Simulation summary

DD-PBE0 on HSE06 geometries predicts that F on O's site next to O on N's site in Si2N2O (Cmc21) (charge +1, spin 1/2, about C1 symmetry, nucleus: Si with 2 N at 1.71 Å and 1 O at 1.86 Å, with the most spin) (remark: this charge is never the stable one) has a net spin on the atom (in its Voronoi cell) of 0.560 electrons.
PBEsol on HSE06 geometries gives the Pt_Si–Sn_Si pair in diamond cubic silicon (Fd-3m, no. 227) (charge -1, spin 1/2, about C1 symmetry, nucleus: Sn with 3 Si at 2.55 to 2.56 Å and 1 Pt at 2.56 Å, part of the defect, 2.56 Å from the atom with the most spin) (remark: not a gapped ground state in this method; sensitive to the k-mesh) a net spin on the atom (in its Voronoi cell) of 0.007 electrons.
DD-PBE0 on HSE06 geometries predicts that the O_C–Ti_Si pair in 4H-silicon carbide (4H polytype, charge -1, spin 1/2, on the hexagonal site of C and the quasi-cubic site of Si, about Cs symmetry, nucleus: Si with 4 C at 1.84 to 1.89 Å, 3.32 Å from the atom with the most spin, mean of 2 alike) has a net spin on the atom (in its Voronoi cell) of 0.008 electrons.
DD-PBE0 on HSE06 geometries predicts that the Sc_Hf–Si_Hf pair in o-hafnium oxide (Pca21, no. 29) (charge -2, spin 1/2, about C1 symmetry, nucleus: Si with 3 O at 1.68 to 1.70 Å, part of the defect and with the most spin) (remark: the electron may be partly the host's own) has a net spin on the atom (in its Voronoi cell) of 0.599 electrons.
HSE06 predicts that the Ti_Hf–Vac_O pair in hafnon (hafnium silicate) (charge -2, spin 1, about Cs symmetry, nucleus: Si with 3 O at 1.69 to 1.70 Å, 2.85 Å from the atom with the most spin) has a net spin on the atom (in its Voronoi cell) of 0.045 electrons, a net s spin on the atom (in its PAW sphere) of -0.009 electrons, a net p spin on the atom (in its PAW sphere) of -0.002 electrons and a net d spin on the atom (in its PAW sphere) of 0.007 electrons.
DD-PBE0 on HSE06 geometries gives S on N's site next to Zr on Al's site in wurtzite AlN (P63mc) (charge 0, spin 1, about C3v symmetry, nucleus: Al with 4 N at 1.83 to 1.91 Å, 3.2 Å from the atom with the most spin, mean of 6 alike) a net spin on the atom (in its Voronoi cell) of 0.023 electrons.
DD-PBE0 on HSE06 geometries gives a Ni_i center in α-alumina (R-3c, no. 167) (charge +2, spin 1, about S6 symmetry, nucleus: Al with 6 O at 1.81 to 2.08 Å, 2.83 Å from the atom with the most spin, mean of 6 alike) a net spin on the atom (in its Voronoi cell) of -0.001 electrons.
DD-PBE0 on HSE06 geometries predicts that an Os_Ga center in zinc blende gallium phosphide (F-43m, no. 216) (charge 0, spin 1/2, about C3v symmetry, nucleus: P with 4 Ga at 2.36 Å, 5.88 Å from the atom with the most spin, mean of 3 alike) has a net spin on the atom (in its Voronoi cell) of 0.012 electrons.
DD-PBE0 on HSE06 geometries predicts that a Cr_Ti center in anatase (titanium dioxide) (charge +1, spin 1/2, about Cs symmetry, nucleus: Cr with 6 O at 1.63 to 2.07 Å, part of the defect and with the most spin) has a net spin on the atom (in its Voronoi cell) of 1.109 electrons.
HSE06 gives the O_N–Si_N pair in β-silicon nitride (P63/m, no. 176) (charge -1, spin 1/2, on the N site with 3 Si at a mean 1.74 Å and the N site with 3 Si at a mean 1.74 Å, about C1 symmetry, nucleus: Si with 3 Si at 2.17 to 2.19 Å, part of the defect, 2.54 Å from the atom with the most spin) a net spin on the atom (in its Voronoi cell) of 0.112 electrons, a net s spin on the atom (in its PAW sphere) of 0.015 electrons, a net p spin on the atom (in its PAW sphere) of -0.004 electrons and a net d spin on the atom (in its PAW sphere) of 0.022 electrons.
DD-PBE0 on HSE06 geometries predicts that Ta on Zr's site next to Y on Zr's site in monoclinic ZrO2 (P21/c) (charge +1, spin 1/2, about C1 symmetry, nucleus: Ta with 7 O at 1.91 to 2.23 Å, part of the defect, 3.71 Å from the atom with the most spin) has a net spin on the atom (in its Voronoi cell) of -0.002 electrons.
HSE06 gives an Au_Ge center in diamond-cubic germanium (at the measured lattice, charge -2, spin 1/2, about Cs symmetry, nucleus: Ge with 4 Ge at 2.43 to 2.46 Å, 6.12 Å from the atom with the most spin) (remark: sensitive to the k-mesh) a net spin on the atom (in its Voronoi cell) of 0.015 electrons, a net s spin on the atom (in its PAW sphere) of 0.002 electrons and a net p spin on the atom (in its PAW sphere) of 0.008 electrons.
DD-PBE0 on HSE06 geometries predicts that the Ga_As–N_As pair in cubic gallium arsenide (charge +1, spin 1/2, about C1 symmetry, nucleus: Ga with 3 As at 2.43 to 2.45 Å and 1 Ga at 2.56 Å, 2.56 Å from the atom with the most spin) has a net spin on the atom (in its Voronoi cell) of 0.177 electrons.
PBEsol on HSE06 geometries predicts that the C_O–W_Hf pair in ordered Hf0.5Zr0.5O2 (Pc, no. 7) (polar orthorhombic phase, Hf and Zr in alternate (001) planes, charge -1, spin 1/2, on the O site with 1 Hf and 2 Zr at a mean 2.11 Å, about C1 symmetry, nucleus: Hf with 7 O at 2.03 to 2.28 Å, 3.75 Å from the atom with the most spin) has a net spin on the atom (in its Voronoi cell) of 0.003 electrons.
PBEsol on HSE06 geometries predicts that a Pt_Ga center in hexagonal gallium nitride (charge -1, spin 1, about C3v symmetry, nucleus: Ga with 4 N at 1.93 to 1.95 Å, 6.38 Å from the atom with the most spin, mean of 6 alike) has a net spin on the atom (in its Voronoi cell) of 0.002 electrons.
r2SCAN on HSE06 geometries predicts that an Ag_Si center in zinc blende Si0.5Ge0.5 (F-43m, no. 216) (an ordered alloy, charge -1, spin 1, about C3v symmetry, nucleus: Si with 4 Ge at 2.37 to 2.41 Å, 3.9 Å from the atom with the most spin, mean of 3 alike) (remark: the ground state is unsure) has a net spin on the atom (in its Voronoi cell) of 0.016 electrons.